{"formula": "bond scission in Al(CH3)2Cl* yielding Al(CH3)2* + Cl* on Al-terminated Al3Ta(110) after adsorption of an additional 17.2 Al atoms nm⁻²", "case": "1.4 nm² of surface per periodic cell", "xc": "harmonic transition-state theory on RPBE//rev-vdW-DF2", "log10 k_f(200 °C) in s⁻¹": 9.5, "log10 k_f(300 °C) in s⁻¹": 9.9, "log10 k_f(400 °C) in s⁻¹": 10.3, "base-10 logarithm of the per-site reverse rate constant in s⁻¹ at 300 °C and unit coverages": 11.1, "log10 of the reactive sticking coefficient at 300 °C": -5.8}
{"formula": "the gas-phase addition VOCl3 + BCl3 → V(BCl2O)Cl4", "xc": "transition-state theory with Eckart tunneling on PBE0-D3(BJ)//ωB97X-D3(BJ)", "remark": "not checked against measurements; may be far slower at low pressure", "log10 of the high-pressure-limit rate constant (cm³ molecule⁻¹ s⁻¹) at 100 °C": -22.4, "log10 of the high-pressure-limit rate constant (cm³ molecule⁻¹ s⁻¹) at 200 °C": -21.0, "log10 of the high-pressure-limit rate constant (cm³ molecule⁻¹ s⁻¹) at 300 °C": -20.0, "log10 of the high-pressure-limit rate constant (cm³ molecule⁻¹ s⁻¹) at 400 °C": -19.2}
{"formula": "amorphous In-Ga oxide (In:Ga = 1:2)", "case": "Ga atom (bonded to 4 O and 1 H; to 4 O without the defect; 1.84 Å from the defect) at an O vacancy holding two H (charge 0; as two H on metals; the missing O was bonded to 3 Ga; nearest metals Ga at 1.9 Å, Ga at 2.3 Å, Ga at 2.7 Å, Ga at 3.0 Å and Ga at 3.3 Å)", "xc": "r2SCAN meta-GGA", "remark": "not checked against measurements; a learned potential made the glass; includes a lasting rearrangement of the glass; with the core hole its sign may differ", "initial-state Ga 1s core-level binding energy shift relative to the Ga average in the defect-free film [eV]": 0.04, "initial-state Ga 1s core-level binding energy shift relative to the same atom in the defect-free structure [eV]": -0.11}
{"formula": "4H-silicon carbide", "sg": "#186", "case": "complex formed by a S atom occupying a C lattice site and a N interstitial, h configuration on the C sublattice, M(q = 0) = 1 μ_B, M(q = -1) = 0 μ_B, with the q = 0 state metastable", "xc": "DD-r2SCAN", "remark": "one charge is never the lowest (negative U); such values missed their lab check", "reorganization energy in charge state 0, from the optimized geometry of charge state -1 [eV]": 0.56, "dimensionless Huang–Rhys coupling constant S for the defect relaxing in charge state 0 from its charge -1 geometry": 9.0, "ħΩ (charge 0, 0/-1 configuration coordinate) [meV]": 56, "reorganization energy in charge state -1, from the optimized geometry of charge state 0 [eV]": 0.70, "dimensionless Huang–Rhys coupling constant S for the defect relaxing in charge state -1 from its charge 0 geometry": 10, "ħΩ (charge -1, 0/-1 configuration coordinate) [meV]": 63}
{"formula": "hydroxylated monoclinic HfO2(-111), 2.3 terminal and 2.3 bridging OH groups per square nanometre", "case": "recoil ejection of Hf from the surface, primary knock-on atom Hf, 2.28 Å deeper than the outermost atom, 6 Hf–O bonds to the slab, directed along the normal toward vacuum, 1.31 nm² cell, 0 K", "xc": "PBEsol on r2SCAN geometries", "remark": "not checked against measurements", "unrelaxed removal energy of neutral Hf (all atoms fixed) [eV]": 24.55}
{"formula": "B diffusion along the coincidence interface of Ir(111) with Ti-terminated TiN(111)", "case": "matched at 16:13 surface cells, rotated by 13.9°, TiN strained by 0.8% and 0.8%", "xc": "GGA-PBEsol", "remark": "the same calculation in r2SCAN missed its lab check; an idealized interface", "relative energy of substitutional B, referenced to the most stable B state there [eV]": 1.08, "E(B_i) − E(most stable B state there) [eV]": 0.00}
{"formula": "a-InGaZnO (In:Ga:Zn = 3:2:1)", "case": "Ga atom (bonded to 4 O; 3.32 Å from the defect) at an O vacancy holding one H (charge -1; as H on metal; the missing O was bonded to 2 In, 1 Ga and 1 Zn; nearest metals Zn at 1.8 Å, Ga at 2.0 Å, In at 2.2 Å, In at 2.6 Å and In at 3.3 Å)", "xc": "LAK on r2SCAN geometries", "remark": "such values missed their lab check; a learned potential made the glass; it may ionize in a larger cell; metals trap two of the electrons, and in HSE06 such forms are almost never as stable as charge +1; includes a lasting rearrangement of the glass; the sign means little, as η is near 1", "⁷¹Ga quadrupole coupling constant (C_Q) [MHz]": -15.6}
{"formula": "SiH4* on Rh(211) at an acac precoverage of 1.7 nm⁻²", "case": "1.78 nm² cell, acac: acetylacetonate", "xc": "rev-vdW-DF2", "remark": "an adsorbed state may be short-lived; only a state on top of the layer, and a chemisorbed one may have been missed; it may split as it lands", "longest silicon-hydrogen bond length in the adsorbate [Å]": 1.50}
{"formula": "CrF3(01-12) at its fivefold site", "case": "reaction Cr* + 3 F* + 2 Ga(NMe2)3(g) → Cr vacancy + CrF(NMe2)2(g) + 2 GaF(NMe2)2(g) at a top Cr atom (originally bonded to 5 F), 1.27 nm² cell", "xc": "HSE06-D3(BJ)//r2SCAN+rVV10", "remark": "r2SCAN+rVV10 missed its lab check on which materials etch; includes a rearrangement of the surface", "energy change of the overall reaction per etched atom [eV]": 5.35}
{"formula": "cubic boron nitride", "case": "complex formed by a C atom occupying a N lattice site and a C atom occupying a N lattice site, q = +1, S = 1/2, approximately C_2v symmetry", "xc": "r2SCAN on HSE06 geometries", "net spin magnetization summed over all B sites [electrons]": 0.09, "net spin magnetization summed over all C sites [electrons]": 0.26, "net spin magnetization summed over all N sites [electrons]": 0.66}
{"formula": "gallium zinc oxide (amorphous, 5 Ga per 1 Zn)", "case": "Zn atom (bonded to 4 O; 3.82 Å from the defect) at an O vacancy holding two H (charge 0; as two H on metals; the missing O was bonded to 3 Ga; nearest metals Ga at 1.9 Å, Ga at 2.1 Å, Ga at 2.6 Å, Ga at 3.0 Å and Ga at 3.4 Å)", "xc": "r2SCAN meta-GGA", "remark": "not checked against measurements; a learned potential made the glass; with the core hole its sign may differ", "initial-state Zn 1s core-level binding energy shift relative to the Zn average in the defect-free film [eV]": 0.42, "initial-state Zn 1s core-level binding energy shift relative to the same atom in the defect-free structure [eV]": -0.05}
{"formula": "CH3 adsorbed on the Si-terminated (011) surface of MnP-type RhSi (axes b < a < c) with 12.6 Si per nm² adsorbed beforehand", "case": "1.58 nm² of surface per periodic cell", "xc": "optB88-vdW//rev-vdW-DF2", "remark": "the same calculation in rev-vdW-DF2 missed its lab check on clean surfaces; the search may have missed a lower arrangement of the layer", "surface binding energy of the adsorbate, E_b (negative if bound) [eV]": -2.66, "adsorption energy difference from the bare surface (positive if weaker) [eV]": -0.04}
{"formula": "polar orthorhombic (Pca21) HfO2 with La on 6.25% of the cation sites and compensating vacancies on 1.56% of the O sites", "case": "(111) film at 0% biaxial strain, one quasi-random Hf30La2O63 cell, uniform polarization reversal through the tetragonal structure", "xc": "r2SCAN meta-GGA", "remark": "the same calculation in r2SCAN+rVV10 missed its lab check; the tetragonal structure is distorted; real films switch at far lower fields", "intrinsic coercive field for forward switching, from the steepest slope of the energy path [MV/cm]": 19.2, "homogeneous-switching coercive field from the path's steepest slope, backward [MV/cm]": 8.9}
{"formula": "Cu(111) (clean)", "case": "band of the Ru-O stretch of O bonded to Ru (one mode per cell) at the reacting site after the step RuO4 → RuO3* + O*, cell covering 0.9 square nanometres", "xc": "r2SCAN+rVV10", "remark": "not checked against measurements; the product may have lower forms", "absolute IR intensity A per cell (E-field perpendicular to the surface) [km/mol]": 120}
{"formula": "gas-phase reaction CuBr → Cu + Br", "xc": "CCSD(T)//PBE0-D3(BJ)", "remark": "the program warned about an electronic state", "BDE at 298 K [kJ mol⁻¹]": 321.7}
{"formula": "amorphous In-Zn oxide (In:Zn = 1:5)", "case": "Zn atom (bonded to 3 O and 1 H; to 4 O without the defect; 1.60 Å from the defect) at an O vacancy holding one H (charge -1; as H on metal; the missing O was bonded to 1 In and 3 Zn; nearest metals Zn at 1.6 Å, Zn at 1.9 Å, In at 2.1 Å, Zn at 2.5 Å and Zn at 3.1 Å)", "xc": "HSE06 on r2SCAN geometries", "remark": "such values missed their lab check; a learned potential made the glass; it may ionize in a larger cell; metals trap two of the electrons, and in HSE06 such forms are almost never as stable as charge +1", "nuclear quadrupole coupling constant C_Q of ⁶⁷Zn [MHz]": 13.5}
{"formula": "Au at the Σ5 (310)[001] symmetric tilt grain boundary in bcc Mo", "case": "substituting on the most compressed Mo site, one solute atom per 0.78 nm²", "xc": "r2SCAN meta-GGA", "remark": "this method missed its lab check", "segregation energy relative to a substitutional site in bulk Mo (negative = favorable segregation) [eV]": -0.02}
{"formula": "lone Co adatom on the Zr-alloyed Al(111) surface, with Zr in 25% of top-layer sites", "xc": "RPBE", "remark": "not checked against measurements; the adatom is metastable, as it's lower once it enters or rearranges the surface; functionals disagree on its spin; the added element's arrangement is assumed", "adatom migration barrier for hopping in the most favorable direction [eV]": 0.362}
{"formula": "amorphous InGaZnO4 with 6.9 OH per nm²", "case": "band of the Si-O stretch of O bonded to Ga and Si (one mode per cell) at the reacting site after the step O-H* + Si(OEt)4 → O-Si(OEt)3* + EtOH, 1.2 nm² cell", "xc": "GGA-PBEsol", "remark": "not checked against measurements; one small patch, and a learned potential made the glass; the product may have lower forms", "absolute IR intensity A per cell (E-field perpendicular to the surface) [km/mol]": 140}
{"formula": "near-interface Si vacancy at SiO2 on Si(001) (model 3)", "case": "3.4 Å from interface 1 into the Si, bonded to 4 Si atoms", "xc": "TASK", "remark": "one site in one model; shallow levels aren't counted; a nearby site is lower; a lower state of another sort isn't counted; includes a wider rearrangement of the stack", "q(E_F = E_VBM), Si [e]": 0.00, "most stable charge state for a Fermi level at the Si conduction-band edge [e]": -1}
{"formula": "alpha-aluminum oxide", "sg": "#167", "case": "Co interstitial, +1 charge state with 2 unpaired e⁻", "xc": "r2SCAN + T-matrix", "remark": "not checked against measurements; the defect's scattering is probably a little low; a charged defect's resonance can depend on the cell's size; leaves out scattering by the defect's spin or reorientation", "frequency of the lowest phonon-scattering resonance, sharp or broad, determined from scattering phase shifts [THz]": 5.3}
{"formula": "Si(111):H (1 H per top Si)", "case": "etch step (*Si)3SiI + HI(g) → (*Si)2SiI2 + *SiH (HI breaking the Si-Si back bond), computational cell spanning 1.15 nm² in the surface plane", "xc": "HSE06-D3(BJ)//r2SCAN+rVV10 with a CCSD(T) cluster correction", "remark": "not checked against measurements", "adsorption energy of the pre-reaction complex (negative if exothermic) [eV]": -0.23, "ΔE (separated reactants → product) [eV]": 0.71}
{"formula": "sinoite (disilicon dinitride oxide)", "case": "Ge atom occupying a Si lattice site, total magnetic moment 0 μB for q = 0 and 1 μB for q = -1", "xc": "HISS", "remark": "one charge is never the lowest (negative U); this method missed its lab check", "charge-state transition level (−1/0) referenced to the VBM [eV]": 6.77, "charge-state transition level (−1/0) under the CBM [eV]": 0.66}
{"formula": "Ge(111), with one H on each top Ge atom", "case": "etch step F2(g) → F (on a further Ge) + F (on the site's own Ge), with the surface's Ge-Ge and Ge-Ge (the named bond) parted, and Ge-H formed (the first reaction of F2 near the Ge-Ge back bond of (*Ge)3GeH), 1.25 nm² cell", "xc": "r2SCAN+rVV10", "remark": "this method missed its lab check on barriers; another bond may react more easily; no saddle was found", "activation energy E_a referenced to the path's starting point [eV]": 0.00}